First-principles data

| Crystal | Symmetry | System | Theory | Ionization energy [eV] |
|---|---|---|---|---|
| InS | P63/mmc | sheet, 3 layers | PBE+D3(BJ) | 6.0 |
| (11-20)-oriented YScO3 surface | P3m1, trigonal | t_film = 7.1 Å | DFT-PBE | 4.5 |
| BN | P-6m2 | sheet, 3 layers | DFT (LDA) | 6.2 |
| (11-20)-oriented ordered Ga0.4Al0.6As surface | Cm, monoclinic | t_film = 4.0 Å | DFT-PBEsol | 5.5 |